monoclinic InLaNa₂Te₄ in #10; LAK; computed smallest direct gap: 0.549 eV
Fe3PtNi2 in Cmmm; optB88-vdW; net magnetic moment μ: 1.60 Bohr magnetons per atom
orthorhombic Li₄Cs₂AsSb in #25; r²SCAN (remark: doubtful); directional harmonic mean hole mass ⟨1/mh*⟩⁻¹: 0.415 m_e
trigonal Ga₃Sr₃Ge₂SbO₁₄ in #150, -1.5% biaxial strain in the (0001) plane; PBEsol; strain energy: 3.184 meV atom⁻¹; average in-plane stress (tensile positive): -2.581 GPa